{"compound": "A15 Nb3Te", "system": "Se-on-Te substitution (SeTe), 6.25% Se-doped", "method": "HSE06", "mean density of states in a window of roughly ±0.4 eV centred on E_F [states/eV per atom]": 0.442}
{"compound": "Nb3Mo5CN7", "space_group": "#6", "method": "HISS", "mean density of states in a window of roughly ±0.4 eV centred on E_F [states/eV per atom]": 0.209}
{"compound": "CaPd3Au2", "space_group": "#191", "system": "Sr-on-Ca substitution (SrCa), substitution level 1/6", "method": "r2SCAN", "mean density of states in a window of roughly ±0.4 eV centred on E_F [states/eV per atom]": 0.515}
{"compound": "ZrWO4", "space_group": "#141", "method": "HSE06", "mean density of states in a window of roughly ±0.4 eV centred on E_F [states/eV per atom]": 0.301}
{"compound": "Ti3CoPd2", "space_group": "#123", "system": "neutral missing Co atom (VCo), calculated in a cell of 24 atoms", "method": "PBEsol", "mean density of states in a window of roughly ±0.4 eV centred on E_F [states/eV per atom]": 1.183, "spin polarization around the Fermi energy [%]": 0.99, "largest single-site spin moment (m_max) [μ_B]": 0.316}
{"compound": "Al2GaTe3", "space_group": "#12", "method": "LDA", "mean density of states in a window of roughly ±0.4 eV centred on E_F [states/eV per atom]": 0.341}
{"compound": "TaNbC", "space_group": "#156", "system": "vanadium-on-Nb substitution, 16.7% V-doped", "method": "optB88-vdW", "mean density of states in a window of roughly ±0.4 eV centred on E_F [states/eV per atom]": 0.413}
{"compound": "InGa2", "space_group": "#227", "method": "HSE06", "remark": "doubtful", "mean density of states in a window of roughly ±0.4 eV centred on E_F [states/eV per atom]": 0.440}
{"compound": "VMoSiGe3", "space_group": "#8", "method": "BEEF-vdW", "mean density of states in a window of roughly ±0.4 eV centred on E_F [states/eV per atom]": 0.373, "E_mix (ref. VMoGe4 and VMoSi4, both Cmme) [meV atom⁻¹]": 26.09}
{"compound": "Sc4Pt2PdCu", "space_group": "#166", "system": "neutral Pd-on-Pt antisite (PdPt), calculated in a cell of 32 atoms", "method": "r2SCAN+SOC", "mean density of states in a window of roughly ±0.4 eV centred on E_F [states/eV per atom]": 0.589}
{"compound": "La2Au", "space_group": "Pnma", "system": "Cu substituting for Au, 1 in 8", "method": "PBEsol", "mean density of states in a window of roughly ±0.4 eV centred on E_F [states/eV per atom]": 1.021}
{"compound": "YB4", "space_group": "P4/mbm", "system": "N substituting for B (site 1 of 3), 1 in 32", "method": "HSE06", "mean density of states in a window of roughly ±0.4 eV centred on E_F [states/eV per atom]": 0.110}